1. O atom in an interstitial position near the boundary between monoclinic HfO2(001) and amorphous SiO2, 0.1 Å into the monoclinic HfO2 from interface 1, bonded to 1 O at charge +2, bonded to 2 Si at charge -2: HISS (remark: one site in one model; shallow levels aren't counted; includes a wider rearrangement of the stack; the defect moves or rebonds away from this site; its depth differs with its charge) thermodynamically stable charge state at EF = E_VBM of monoclinic HfO2 2 e, most stable charge state with the Fermi level at the conduction-band minimum of monoclinic HfO2 -2 e